melt-quenched amorphous InGaZnO4 (quench rate 270 K/ps), O atom (bonded to 1 Ga and 2 Zn; 2.78 Å from the defect) at an O vacancy holding one H (charge -1; as H on metal; the missing O was bonded to 1 In, 1 Ga and 2 Zn; nearest metals Ga at 1.9 Å, In at 2.2 Å, Zn at 2.2 Å, Zn at 2.7 Å and Zn at 3.6 Å) / r2SCAN (remark: not checked against measurements; a learned potential made the glass; it may ionize in a larger cell; metals trap two of the electrons, and in HSE06 such forms are almost never as stable as charge +1; without the cell's charged background, about 0.2 eV higher per unit of positive charge; with the core hole its sign may differ) / O 1s binding energy shift without final-state effects, relative to the O average in the defect-free film -0.69 eV / change in the atom's initial-state O 1s binding energy on introducing the defect -0.15 eV